Calculated properties

According to DFT (r2SCAN), La₄GdO₇ (space group Cm) (remark: the magnetic order is undecided) has a largest atomic magnetic moment of 6.88 Bohr magnetons, a net magnetization of 0.00 T and an energetic preference for ferromagnetism over the lowest-lying alternative ordering of -13 meV per magnetic atom. At the DFT (r2SCAN) level, Cr₂InSi (space group Amm2) (remark: the magnetic order is undecided) shows a largest atomic magnetic moment of 2.86 Bohr magnetons, a net magnetization of 0.30 T, a spin polarization ratio at the Fermi energy (absolute value) of 19 % and an energetic preference for ferromagnetism over the lowest-lying alternative ordering of -228 meV per magnetic atom. According to DFT (r2SCAN), Sc₃N (space group R3̄m) has a largest atomic magnetic moment of 0.48 Bohr magnetons, a net magnetization of 0.00 T, a spin polarization ratio at the Fermi energy (absolute value) of 0.00 % and an energetic preference for ferromagnetism over the lowest-lying alternative ordering of -32 meV per magnetic atom. According to DFT (PBEsol), Ti₅VCrBi (space group R3m) has a largest atomic magnetic moment of 0.67 Bohr magnetons, a net magnetization of 0.09 T and a spin polarization ratio at the Fermi energy (absolute value) of 7 %.